When Auᵢ in beta-SiC is calculated with r²SCAN (remark: the guest may have taken a host atom's site; this charge state isn't settled), the Bader charge of the Au atom in charge state +3 is 0.06 e.

When Au_{Ti} in cubic SrTiO₃ is calculated with r²SCAN, the Bader charge of the Au atom in charge state +1 is 1.76 e, the Bader charge of the Au atom in charge state 0 is 1.52 e and the Bader charge of the Au atom in charge state -3 is 0.42 e.

When Au on Mo's site in 3R-MoS2 [R3m] is calculated with r2SCAN+rVV10, the Bader charge of the Au atom in charge state -2 is 0.29 e.

When Au_{Al} in ordered In₀.₂₅Al₀.₇₅P [P4̄3m, no. 215] (an ordered alloy) is calculated with r²SCAN, the Bader charge of the Au atom in charge state +2 is -0.11 e, the Bader charge of the Au atom in charge state +1 is -0.11 e, the Bader charge of the Au atom in charge state -1 is -0.16 e and the Bader charge of the Au atom in charge state -2 is -0.23 e.

We ran r²SCAN on Au_{Al} in ordered In₀.₂₅Al₀.₇₅As [P4̄3m, no. 215] (an ordered alloy) and found that its Bader charge of the Au atom in charge state +1 is -0.19 e, its Bader charge of the Au atom in charge state -1 is -0.23 e and its Bader charge of the Au atom in charge state -2 is -0.29 e.

When Au_{B} in zinc blende BP [F4̄3m, no. 216] is calculated with r²SCAN, the Bader charge of the Au atom in charge state +2 is -0.25 e, the Bader charge of the Au atom in charge state +1 is -0.33 e, the Bader charge of the Au atom in charge state 0 is -0.42 e and the Bader charge of the Au atom in charge state -1 is -0.49 e.